Computed values

## missing In atom near the interface of an Al₂O₃ film on In₀.₅Ga₀.₅As(110), 2.6 Å from interface 2 on the In₀.₅Ga₀.₅As side, lower In₀.₅Ga₀.₅As (110) abutting Al₂O₃, 4×As coordination
HSE results
remark: one site in one model; one charge is only metastable; the defect moves or rebonds away from this site; this method missed its lab check
thermodynamic charge transition level ε(+2/+1) referenced to the In₀.₅Ga₀.₅As valence band maximum: -0.38 eV
(+2/+1) charge transition level below the CBM of In₀.₅Ga₀.₅As: 0.89 eV
(+2/+1) charge transition level above the VBM of amorphous Al₂O₃: 2.93 eV
trap level (+2/+1) below EC of a-Al₂O₃: 2.51 eV